| compound | theory | remark | log10 of the forward rate constant in s⁻¹ (200 °C) | log10 of the forward rate constant in s⁻¹ (300 °C) | log10 of the forward rate constant in s⁻¹ (400 °C) | log10 of the backward rate constant in s⁻¹ (300 °C, per site at unit coverages) |
|---|---|---|---|---|---|---|
| Rh(C₂H₄)_ads → Rh_ads + C₂H₄_ads on rhodium (111) | harmonic transition-state theory on optB88-vdW//rev-vdW-DF2 | the same calculation in rev-vdW-DF2 missed its lab check on barriers | 6.8 | 7.7 | 8.3 | 10.8 |